Calculated properties

[scalar-relativistic LDA] neutral Pd atom interacting with a second neutral Pd atom in vacuum, lowest electronic state found, relative to the separated-atom limit (remark: not checked against measurements): E_int at R = 2.4 Å = -1.754 eV
[scalar-relativistic MP2] chlorine–lutetium neutral-atom pair in isolation, lowest electronic state found, relative to the separated-atom limit (remark: not checked against measurements): E_int at R = 2 Å = -4.544 eV
[scalar-relativistic r2SCAN] neon–cadmium neutral-atom pair in isolation, lowest electronic state found, relative to the separated-atom limit (remark: not checked against measurements): E_int at R = 3 Å = 0.044 eV
[scalar-relativistic PBE0] calcium–yttrium neutral-atom pair in isolation, lowest electronic state found, relative to the separated-atom limit (remark: not checked against measurements): E_int at R = 1.2 Å = 62.71 eV, E_int at R = 1.3 Å = 43.13 eV, E_int at R = 1.4 Å = 29.82 eV, E_int at R = 1.5 Å = 20.66 eV, E_int at R = 1.6 Å = 14.32 eV, E_int at R = 1.8 Å = 6.973 eV
[scalar-relativistic MP2] phosphorus–iron neutral-atom pair in isolation, lowest electronic state found, relative to the separated-atom limit (remark: not checked against measurements; less sure, as one determinant describes the pair poorly): E_int at R = 2 Å = -1.015 eV
[scalar-relativistic PBE0] an isolated pair of neutral Rb and Sb atoms, lowest electronic state found, relative to the separate atoms (remark: not checked against measurements): E_int at R = 0.3 Å = 11071.5 eV, E_int at R = 0.35 Å = 7581.9 eV, E_int at R = 0.4 Å = 5277.5 eV, E_int at R = 0.45 Å = 3737.0 eV, E_int at R = 0.5 Å = 2737.9 eV, E_int at R = 0.6 Å = 1582.5 eV
[scalar-relativistic LDA] arsenic–rhodium neutral-atom pair in isolation, lowest electronic state found, relative to the separated-atom limit (remark: not checked against measurements): E_int at R = 0.3 Å = 9213.0 eV, E_int at R = 0.35 Å = 6141.1 eV, E_int at R = 0.4 Å = 4286.8 eV, E_int at R = 0.45 Å = 3099.0 eV, E_int at R = 0.5 Å = 2210.1 eV, E_int at R = 0.6 Å = 1173.3 eV
[scalar-relativistic Hartree-Fock] an isolated pair of neutral Cr and Bi atoms, lowest electronic state found, relative to the separate atoms (remark: not checked against measurements; lacks spin-orbit coupling, which matters here): E_int at R = 1.1 Å = 141.0 eV, E_int at R = 1.2 Å = 95.52 eV, E_int at R = 1.3 Å = 64.39 eV, E_int at R = 1.4 Å = 43.78 eV, E_int at R = 1.5 Å = 29.93 eV, E_int at R = 1.6 Å = 20.69 eV
[scalar-relativistic MP2] neutral Na atom interacting with a second neutral Na atom in vacuum, lowest electronic state found, relative to the separated-atom limit (remark: not checked against measurements): E_int at R = 0.8 Å = 92.71 eV, E_int at R = 0.9 Å = 56.31 eV, E_int at R = 1 Å = 34.30 eV, E_int at R = 1.1 Å = 21.23 eV, E_int at R = 1.2 Å = 13.43 eV, E_int at R = 1.3 Å = 8.730 eV
[scalar-relativistic r2SCAN] krypton–strontium neutral-atom pair in isolation, lowest electronic state found, relative to the separated-atom limit (remark: not checked against measurements): E_int at R = 3.5 Å = 0.137 eV, E_int at R = 3.75 Å = 0.087 eV, E_int at R = 4 Å = 0.053 eV
[scalar-relativistic PBE0] an isolated pair of neutral C and Ta atoms, lowest electronic state found, relative to the separate atoms (remark: not checked against measurements; lacks spin-orbit coupling, which matters here): E_int at R = 0.8 Å = 120.4 eV, E_int at R = 0.9 Å = 69.18 eV, E_int at R = 1 Å = 39.06 eV, E_int at R = 1.1 Å = 20.68 eV, E_int at R = 1.2 Å = 9.428 eV, E_int at R = 1.3 Å = 2.572 eV
[scalar-relativistic CCSD(T)] scandium–iron neutral-atom pair in isolation, lowest electronic state found, relative to the separated-atom limit (remark: not checked against measurements): E_int at R = 1.2 Å = 16.88 eV, E_int at R = 1.3 Å = 8.621 eV
[scalar-relativistic CCSD(T)] phosphorus–krypton neutral-atom pair in isolation, lowest electronic state found, relative to the separated-atom limit (remark: not checked against measurements): E_int at R = 1.8 Å = 5.769 eV, E_int at R = 2 Å = 3.364 eV, E_int at R = 2.2 Å = 2.344 eV, E_int at R = 2.4 Å = 1.755 eV, E_int at R = 2.6 Å = 0.990 eV, E_int at R = 2.8 Å = 0.543 eV
[scalar-relativistic ωB97M-V] an isolated pair of neutral Al and Sn atoms, lowest electronic state found, relative to the separate atoms (remark: not checked against measurements): E_int at R = 2 Å = 0.720 eV, E_int at R = 2.2 Å = -0.992 eV, E_int at R = 2.4 Å = -1.789 eV
[scalar-relativistic CCSD(T)] an isolated pair of neutral F and Ta atoms, lowest electronic state found, relative to the separate atoms (remark: not checked against measurements): E_int at R = 0.2 Å = 10257.9 eV, E_int at R = 0.25 Å = 6282.7 eV, E_int at R = 0.3 Å = 4062.6 eV, E_int at R = 0.35 Å = 2694.7 eV, E_int at R = 0.4 Å = 1848.4 eV, E_int at R = 0.45 Å = 1309.5 eV
[scalar-relativistic Hartree-Fock] boron–rubidium neutral-atom pair in isolation, lowest electronic state found, relative to the separated-atom limit (remark: not checked against measurements): E_int at R = 0.125 Å = 8780.1 eV, E_int at R = 0.15 Å = 6336.6 eV, E_int at R = 0.2 Å = 3653.8 eV, E_int at R = 0.25 Å = 2350.1 eV, E_int at R = 0.3 Å = 1624.9 eV, E_int at R = 0.35 Å = 1144.1 eV
[scalar-relativistic ωB97M-V] iodine–osmium neutral-atom pair in isolation, lowest electronic state found, relative to the separated-atom limit (remark: not checked against measurements): E_int at R = 0.9 Å = 505.7 eV, E_int at R = 1 Å = 321.9 eV, E_int at R = 1.1 Å = 207.7 eV
[scalar-relativistic CCSD(T)] cobalt–yttrium neutral-atom pair in isolation, lowest electronic state found, relative to the separated-atom limit (remark: not checked against measurements): E_int at R = 0.35 Å = 4660.6 eV, E_int at R = 0.4 Å = 3240.0 eV, E_int at R = 0.45 Å = 2325.8 eV, E_int at R = 0.5 Å = 1695.5 eV, E_int at R = 0.6 Å = 953.4 eV, E_int at R = 0.7 Å = 532.4 eV
[scalar-relativistic CCSD(T)] an isolated pair of neutral C and Pt atoms, lowest electronic state found, relative to the separate atoms (remark: not checked against measurements; lacks spin-orbit coupling, which matters here): E_int at R = 1.4 Å = -3.707 eV, E_int at R = 1.5 Å = -5.726 eV
[scalar-relativistic CCSD(T)] sodium–krypton neutral-atom pair in isolation, lowest electronic state found, relative to the separated-atom limit (remark: not checked against measurements): E_int at R = 0.2 Å = 7618.1 eV, E_int at R = 0.25 Å = 4797.2 eV, E_int at R = 0.3 Å = 3146.0 eV, E_int at R = 0.35 Å = 2140.7 eV, E_int at R = 0.4 Å = 1511.3 eV, E_int at R = 0.45 Å = 1105.1 eV
[scalar-relativistic MP2] an isolated pair of neutral S and Ca atoms, lowest electronic state found, relative to the separate atoms (remark: not checked against measurements): E_int at R = 0.45 Å = 996.0 eV, E_int at R = 0.5 Å = 749.2 eV, E_int at R = 0.6 Å = 457.5 eV, E_int at R = 0.7 Å = 301.1 eV, E_int at R = 0.8 Å = 199.4 eV, E_int at R = 0.9 Å = 127.6 eV
[scalar-relativistic LDA] tantalum–gold neutral-atom pair in isolation, lowest electronic state found, relative to the separated-atom limit (remark: not checked against measurements; lacks spin-orbit coupling, which matters here): E_int at R = 1.1 Å = 184.8 eV, E_int at R = 1.2 Å = 114.7 eV, E_int at R = 1.3 Å = 71.16 eV, E_int at R = 1.4 Å = 43.84 eV, E_int at R = 1.5 Å = 26.54 eV, E_int at R = 1.6 Å = 15.35 eV
[scalar-relativistic Hartree-Fock] nitrogen–palladium neutral-atom pair in isolation, lowest electronic state found, relative to the separated-atom limit (remark: not checked against measurements): E_int at R = 1.6 Å = 1.548 eV
[scalar-relativistic CCSD(T)] boron–nickel neutral-atom pair in isolation, lowest electronic state found, relative to the separated-atom limit (remark: not checked against measurements): E_int at R = 0.35 Å = 788.9 eV, E_int at R = 0.4 Å = 564.4 eV, E_int at R = 0.45 Å = 412.4 eV, E_int at R = 0.5 Å = 302.7 eV, E_int at R = 0.6 Å = 162.8 eV, E_int at R = 0.7 Å = 86.96 eV
[scalar-relativistic PBE0] cesium–tantalum neutral-atom pair in isolation, lowest electronic state found, relative to the separated-atom limit (remark: not checked against measurements): E_int at R = 0.4 Å = 8522.7 eV, E_int at R = 0.45 Å = 5889.7 eV, E_int at R = 0.5 Å = 4209.4 eV, E_int at R = 0.6 Å = 2309.1 eV, E_int at R = 0.7 Å = 1325.6 eV, E_int at R = 0.8 Å = 788.7 eV
[scalar-relativistic Hartree-Fock] boron–titanium neutral-atom pair in isolation, lowest electronic state found, relative to the separated-atom limit (remark: not checked against measurements): E_int at R = 1.4 Å = 4.940 eV, E_int at R = 1.5 Å = 3.324 eV, E_int at R = 1.6 Å = 1.855 eV
[scalar-relativistic PBE0] oxygen–rhenium neutral-atom pair in isolation, lowest electronic state found, relative to the separated-atom limit (remark: not checked against measurements): E_int at R = 0.5 Å = 880.3 eV, E_int at R = 0.6 Å = 477.9 eV, E_int at R = 0.7 Å = 262.2 eV
[scalar-relativistic PBE0] nitrogen–cadmium neutral-atom pair in isolation, lowest electronic state found, relative to the separated-atom limit (remark: not checked against measurements): E_int at R = 0.15 Å = 10997.5 eV, E_int at R = 0.2 Å = 6427.1 eV, E_int at R = 0.25 Å = 4004.8 eV, E_int at R = 0.3 Å = 2617.1 eV, E_int at R = 0.35 Å = 1793.3 eV, E_int at R = 0.4 Å = 1282.1 eV
[scalar-relativistic r2SCAN] lithium–copper neutral-atom pair in isolation, lowest electronic state found, relative to the separated-atom limit (remark: not checked against measurements): E_int at R = 1.3 Å = 2.902 eV, E_int at R = 1.4 Å = 1.393 eV, E_int at R = 1.5 Å = 0.317 eV, E_int at R = 1.6 Å = -0.461 eV, E_int at R = 1.8 Å = -1.414 eV
[scalar-relativistic r2SCAN] sodium–lutetium neutral-atom pair in isolation, lowest electronic state found, relative to the separated-atom limit (remark: not checked against measurements): E_int at R = 0.6 Å = 617.5 eV, E_int at R = 0.7 Å = 352.5 eV, E_int at R = 0.8 Å = 213.2 eV, E_int at R = 0.9 Å = 136.1 eV, E_int at R = 1 Å = 90.12 eV, E_int at R = 1.1 Å = 60.66 eV
[scalar-relativistic Hartree-Fock] krypton–zirconium neutral-atom pair in isolation, lowest electronic state found, relative to the separated-atom limit (remark: not checked against measurements): E_int at R = 2.2 Å = 3.200 eV, E_int at R = 2.4 Å = 1.629 eV, E_int at R = 2.6 Å = 0.860 eV, E_int at R = 2.8 Å = 0.488 eV, E_int at R = 3 Å = 0.305 eV
[scalar-relativistic CCSD(T)] fluorine–tellurium neutral-atom pair in isolation, lowest electronic state found, relative to the separated-atom limit (remark: not checked against measurements): E_int at R = 1.8 Å = -3.359 eV